Computed values

Task: estimate the DFT-PBEsol result for hexagonal Al3Ir (P63/mmc, No. 194) (Na3As-type structure, in shear on (01-10) along [2-1-10], other stresses relaxed) (remark: not checked against measurements; the crystal gives way abruptly).
Answer: engineering shear strain at peak shear stress 19.7 %

Task: estimate the HSE06-D3(BJ)//r2SCAN+rVV10 with a ωB97M-V cluster correction result for the reaction Cl(g) + H* → HCl(g) (abstraction by a radical) at a surface C atom on H-covered diamond(110) (1.07 nm² cell) (remark: not checked against measurements).
Answer: overall reaction energy, from separated reactants to separated products -0.17 eV

Q: What does rev-vdW-DF2 give for HCHO on Al/Ru-terminated RuAl(110)?
A: The smallest bond length between C of the adsorbate and Ru of the surface is 2.14 Å, the smallest bond length between H of the adsorbate and Ru of the surface is 1.80 Å, the smallest bond length between O of the adsorbate and Al of the surface is 1.90 Å, the smallest bond length between O of the adsorbate and Ru of the surface is 2.26 Å, the maximum C-H bond length within the adsorbate is 1.23 Å and the C–O bond length in the adsorbate is 1.38 Å.

Task: estimate the RPBE//r2SCAN+rVV10 result for the reaction NH3(g) → N(surface) + 3/2 H2(g) on clean Rh(100) surface after uptake of 7.0 N atoms/nm² (1.15 nm² cell) (remark: r2SCAN+rVV10 missed its lab check; r2SCAN+rVV10's magnetism here may be an artefact).
Answer: average reaction energy from zero to this coverage 0.73 eV

Q: What does rev-vdW-DF2 give for SiH2I on the Co/Si-terminated (100) facet of CoSi after preadsorption of 1.9 Cp rings per nm² (1.56 nm² cell) (remark: this method missed its lab check on clean surfaces)?
A: The formation energy referenced to gas-phase SiH4, HI and H2 is -2.62 eV.

Task: estimate the RPBE//rev-vdW-DF2 result for the reaction Si2H6* → SiH3SiH2* + H* on Si-terminated MnP-type RhSi(011) (axes b < a < c) precovered with 4.4 PF3 per nm² (1.58 nm² cell) (remark: any barrier to entering the layer is left out).
Answer: saddle-point energy with respect to the gaseous reactant 1.02 eV

Q: What does optB88-vdW//rev-vdW-DF2 give for the reaction IrCp(CO)2* → Ir(CO)2* + (Cp)* on Ir(211) precovered with 7.7 NH per nm² (1.82 nm² cell) (remark: the same calculation in rev-vdW-DF2 missed its lab check on clean surfaces' barriers; the barrier may be too high, as the path starts above the reactants' lowest state)?
A: The activation barrier relative to the adsorbed reactant is 0.54 eV and the saddle-point energy with respect to the gaseous reactant is -2.20 eV.

Task: estimate the LAK ΔSCF on r2SCAN geometries result for an In atom (neighbours O at 2.08, 2.08, 2.10, 2.22 and 2.38 Å; nearest metal Zn at 3.00 Å; 2.56 Å from the defect) at an O vacancy (charge +2; the missing O was bonded to 1 In, 1 Ga and 2 Zn; nearest metals Zn at 2.1 Å, Zn at 2.3 Å, Ga at 2.3 Å, In at 2.6 Å and Ga at 2.9 Å) in amorphous InGaZnO_x (In/Ga/Zn molar ratio 1/1/4) (remark: not checked against measurements; a learned potential made the glass; without the cell's charged background, about 0.2 eV higher per unit of positive charge).
Answer: In 3d core-level binding energy shift relative to the In average in the defect-free film 0.58 eV